A (110)-oriented slab of CaPdBi (about 7 Å thick) was studied in HSE12, where its calculated VBM–CBM gap equals 0.00 eV.
The (10-10) surface plane of BeZn2STe2 in P6_3mc (10.4 Å film) was studied in r2SCAN, where its surface energy equals 0.24 J/m^2.
An atomically thin sheet of TlCuS in P4/nmm (1 layer) was studied in HSE06, where its calculated VBM–CBM gap equals 1.42 eV.
Within MACE-MPA-0 (machine-learned potential), a neutral Sc antisite on the Hf site in ScHf3N2 in P-3m1 (36-atom cell, from the pure elements) is found to have a defect formation energy of 0.02 eV.
Ta at the Pu position in SrPuO4 in R-3m (25% Ta) was studied in SOGGA, where its net spin magnetic moment per cell equals 4.999 μB and its maximum spin magnetic moment on a single atom equals 2.217 μB.
Within HSE06, InGa3N4 in I-42m is found to have an a of 4.625 Å, a lattice constant c of 9.197 Å, a D_calc of 6.416 g/cm^3, a ⟨dNN⟩ of 1.975 Å and a smallest interatomic separation of 1.949 Å.
As measured, undoped CaF2 (Fm-3m) has a band gap of 12.0 eV (approximate value). Within AM05, Ba at the Ca position in PbCl2-type calcium difluoride (25% Ba) is found to have a calculated widest band gap in the vicinity of the Fermi level of 7.010 eV and a calculated E_LUMO − E_HOMO of 7.010 eV.
Within LDA, palladium diselenide in Pa-3 is found to have an electronic density of states near the Fermi level (within about 0.4 eV) of 0.552 states/eV per atom.
Within SCAN+rVV10, a neutral Cr vacancy (13-fold site) in Cr5Ir in P4/mmm (24-atom cell) (remark: doubtful) is found to have an electronic density of states near the Fermi level (within about 0.4 eV) of 0.547 states/eV per atom, a spin polarisation in the vicinity of the Fermi level of 47.03 %, a net spin magnetic moment per cell of 5.687 μB and a maximum spin magnetic moment on a single atom of 2.240 μB.
Within HSE06, the (11-20) surface plane of Co4ZnGa3 in R-3m (6.0 Å film) (remark: doubtful: the cells may be in different spin or electronic states, so their differences needn't come from the stated change) is found to have a workfunction of 4.30 eV.
ordered CdSe0.5S0.5 in P3m1 was studied in r2SCAN, where its electron effective mass equals 0.12 m_e.
Within PET-OMat-S (machine-learned potential), ScCoPtGa in F-43m is found to have a Hill shear modulus of 36.17 GPa, a polycrystalline Young's modulus (Hill) of 100.5 GPa, a C11 of 168.5 GPa, a C12 of 141.3 GPa, a C44 of 67.85 GPa and a Poisson's ratio from the Hill-averaged bulk and shear moduli of 0.389.
Within r2SCAN, Zn at the Mn position (next to 4 Co and 4 Mn) in Mn2CoAl in F-43m (1 in 16) is found to have an a of 5.893 Å, an average distance from the impurity site to the 8 nearest atoms of 2.499 Å and a volumetric strain based on volume per atom of -0.702 %.
Within Stillinger-Weber (force field), the (11-20) surface of CdS in R3m (10.3 Å film) is found to have a surface energy of 0.92 J/m^2.
Within LAK, the (001) surface plane of chromium disilicide in Fddd (10.5 Å film) is found to have a maximum spin magnetic moment on a single atom of 2.183 μB.
Within r2SCAN+D3(BJ), an atomically thin sheet of BiSbTe3 in Pmn2_1 (1 layer) is found to have a calculated Eg (direct) of 1.158 eV.
When PrSF (P4/nmm) is measured, the optical gap is 2.6 eV (tetragonal, PbFCl type, diffuse reflectance). Within HSE06, PrSF in P4/nmm is found to have a calculated VBM–CBM gap of 2.03 eV.
Ge substituting for Ga (12-fold site) in YCu4Ga6 in P-6m2 (1 in 18) was studied in LDA (remark: doubtful: it includes the strain energy of another functional's geometry), where its ΔE_sub equals 0.50 eV.
Within HSEsol, the (10-10) surface of EuHgPb in P63mc (12.9 Å film) is found to have a workfunction of 4.24 eV.
Within r2SCAN+D3(BJ), HfPt3Pd4 in Immm is found to have a volume per atom of 15.3 Å^3/atom.
Measurements on CaO (rock-salt, Fm-3m) find a band gap of 7.09 eV. Within HISS, CaO in P63/mmc is found to have a calculated VBM–CBM gap of 5.33 eV.
Within PBEsol, the (100) surface plane of CaPtSiGe2 in I4mm (8.7 Å film) is found to have a calculated VBM–CBM gap of 0.00 eV.
The (100) surface plane of SrMgPdSi2 in I-4m2 (8.5 Å film) was studied in r2SCAN, where its ⟨dNN⟩ equals 2.594 Å, its slab thickness between the outermost nuclei equals 6.523 Å and its smallest interatomic separation equals 2.303 Å.
Within r2SCAN, a neutral Mg antisite on the Co site in Mg2CoAl3 in P6_3/mmc (36-atom cell, from the pure elements) is found to have a defect formation energy of 1.25 eV.